Calculated properties

[MEAM (force field)] tetragonal Co2NiAl in #123 (remark: doubtful: the cell and its end members may not have kept one structure): energy of mixing from Ni3Al and Co3Al in the Pm-3m structure = 10.59 meV/atom